First-principles data

Calculations on orthorhombic Cs2CaO2 (Ibam) with PBE yield a formation enthalpy of -1.7 eV per atom.

Calculations on monoclinic TlBa2TaO6 (C2/m) with r2SCAN yield a magnetization M of 0.0 μB per atom.

With HSE06, we obtain for orthorhombic SbO2F (Cmc2_1) a calculated minimum vertical gap between the valence and conduction bands of 3.56 eV.

With PBE, we obtain for hexagonal YPdAl (P-62m) a formation enthalpy of -0.9 eV per atom.

With r2SCAN, we obtain for tetragonal KFeO3 (P4mm) a cell volume per atom of 13 Å3/atom.

With r2SCAN+D4, we obtain for monoclinic (SCl2)(POCl3) (P2_1/m) a mass per unit volume of 2.04 g/cc and an energy relative to competing phases of 46 meV per atom.

Calculations on cubic Ni3PdO4 (Pm-3m) with r2SCAN+U yield a mass per unit volume of 7.28 g/cc and an energy relative to competing phases of 167 meV per atom.

With HSE06, we obtain for rhombohedral La2TaReN6 (R3) a calculated bandgap energy of 1.7 eV.